HSE06+D3 run on Sn2Sb2Se4S in P-3m1 finished: formation energy = -0.34 eV per atom
r²SCAN+rVV10 run on Y2Zn5Si in Cmcm, #63 finished: bulk modulus = 93 GPa
DFT-r2SCAN run on Pb6IrO12 in R-3, #148 finished: elongation of the equilibrium shape = 1.07, flatness of the equilibrium shape = 1, share of the equilibrium shape on its main form of face = 70 %, mean surface energy of the equilibrium shape = 0.339 J/m², formation energy of a 5 nm particle = -0.958 eV per atom, sphericity of the equilibrium shape = 0.89
DFT-r2SCAN run on CaIrSn2 in Cmcm finished: bulk modulus = 85 GPa
DFT-r2SCAN run on ThCr2Si2-type LaCo2Si2 finished: mean energy of a set of vacancies = 2.28 eV
DFT-r2SCAN run on LiEuCu2P2 in P-3m1 finished: formation energy = -0.80 eV per atom
DFT-r2SCAN run on Pt2Cu in C2/m, #12 finished: formation energy = -0.14 eV per atom
DFT-r2SCAN run on TiRu4Al3 in Im-3m finished: magnetic moment = 0.00 μB per atom